compound & symmetry & case & method & result & measured \\
\hline
double perovskite ReCoCa2O6 & - & - & PBE & volume 12 Å³ per atom & - \\
AlRh2Li & Fm-3m, cubic & - & PBEsol & magnetic moment 0.0 μB per atom & - \\
VLiI3 & P6322, hexagonal & - & r2SCAN+U+rVV10 & volume 30 Å³ per atom & - \\
TaN & I41md, tetragonal & treated as non-magnetic & r²SCAN & shear modulus 270 GPa; Young's modulus 648 GPa & TaN (hcp): Young's modulus 575.6 GPa \\
AgCs2I3 & Cmc21, orthorhombic & - & PBE & density 3.95 g/cm³; energy above competing phases 28 meV/atom; cohesive energy 2.44 eV/atom & - \\
FeSbTe & P21/c & - & r²SCAN & density 8.24 g/cm³; energy above competing phases 111 meV/atom; cohesive energy 3.14 eV/atom & density 7.97 g/cm³ (arsenopyrite type, 298 K, X-ray density) \\
Mg3Fe3O10B2 & P2/m, monoclinic & - & r²SCAN & formation energy -2.4 eV per atom & - \\
Ga11Fe2Lu2 & P4/mmm, tetragonal & - & r²SCAN & density 8.16 g/cm³; energy above competing phases 109 meV/atom; cohesive energy 3.51 eV/atom; states at Fermi level 0.44 per eV per atom & - \\
BaBe4PdN4 & P4/mcc & - & a learned potential, which relaxed it where DFT didn't & volume, as a learned potential alone relaxes it 13.85 Å³ per atom; formation energy, as a learned potential alone relaxes it -0.709 eV per atom; energy above rivals, as a learned potential alone relaxes it 292 meV per atom & - \\
perovskite EuLiH3 & - & - & r²SCAN & magnetic moment 1.4 μB per atom & - \\
CoMg3O4 & I4/mmm, tetragonal & - & r2SCAN+U & volume 9 Å³ per atom & - \\
InAuMn & F-43m, cubic & - & r²SCAN & density 9.50 g/cm³; cohesive energy 3.23 eV/atom; states at Fermi level 0.585 per eV per atom & - \\